Simulation summary

formula, case, functional, remark, result
single Ar atom inserted into amorphous WSi2, "in one cell, at the highest saddle of the easiest endless path, with nearby atoms Si 2.39, W 2.39, Si 2.80 Å away", r²SCAN, a learned potential made the glass, Bader charge of Ar -0.21 e; rough partial volume of Ar 28.2 Å³; largest displacement of a host atom (one of Si) 1.41 Å
H-passivated Si(100)-2×1 surface made up of H–Si–Si–H dimers, "band of the skeletal bend at Si bonded to C, two O and Si (mixed with the Si-Si stretch of Si bonded to C, two O and Si; the highest in wavenumber of 3 such; one mode per cell) at the reacting site after the step Si-H* + SiPh(OMe)3 → Si-SiPh(OMe)2* + MeOH, simulation cell of 1.2 nm²", rev-vdW-DF2, the product may have lower forms, harmonic wavenumber 527 cm-1
zinc blende GaN with Sr on 12.5% of the cation sites and Ge on 12.5% of the cation sites, "stress-free, one quasi-random Ga36Sr6Ge6N48 cell", r2SCAN+rVV10, -, effective coordination number of Ga 3.9; mean bond length of Ga 1.957 Å; effective coordination number of Ge 3.9; mean bond length of Ge 1.884 Å; effective coordination number of Sr 4.0; mean bond length of Sr 2.374 Å
clean Rh(111) surface, "surface Rh atom (bonded to 9 Rh, and to W of the adsorbate; 0.2 Å above the adsorbate-free surface's top heavy atom) beside the adsorbed product of the step WF6 → WF5* + F*, coverage 1.01 × 10¹⁴ cm⁻²", r2SCAN+rVV10, the product may have lower forms, shortest bond length Rh-Rh 2.68 Å; longest bond length Rh-Rh 2.83 Å; bond length Rh-W (to the adsorbate) 2.32 Å